a-Al-Ba-Hf-O (cation ratio Al:Ba:Hf = 75:15:10)
functional: r²SCAN+rVV10
remark: a learned potential made the glass
gravimetric density: 4.241 g/cm³
Young's modulus of elasticity: 103 GPa
average cation CN: 5.03
avg. bond length: 2.078 angstrom
formation energy per atom: -3.30 eV per atom

amorphous Hf60Y40 oxide
functional: r2SCAN
remark: a learned potential made the glass
εs: 20.5

a-SiB1.652N1.696 (2.473 g/cm3)
functional: r²SCAN with HSE06's shift
remark: a learned potential made the glass; this method failed a lab check: refractive index
n(633 nm): 2.808

a-Sn-Mg-Ga-O (cation ratio Sn:Mg:Ga = 75:17:8)
functional: r2SCAN
remark: a learned potential made the glass
εs: 14.4

amorphous As27Sb6Te54.9Se12.1
functional: r²SCAN+D3
remark: a learned potential made the glass
formation energy per atom: 0.0665 eV per atom

amorphous gallium-germanium-sulfur (8 at.% Ga, 30 at.% Ge and 62 at.% S)
functional: HSE06
remark: a learned potential made the glass
calculated Eg excluding tail states: 2.95 eV

a-Al-Y-Hf-O (cation ratio Al:Y:Hf = 52:33:15)
functional: r²SCAN with HSE06's shift
remark: a learned potential made the glass
calculated E_Tauc: 5.79 eV
n(633 nm): 1.831

a-Mg22.9Si16.7Ta4.4O33.6N22.4
functional: r2SCAN
remark: a learned potential made the glass
formation energy per atom: -2.13 eV per atom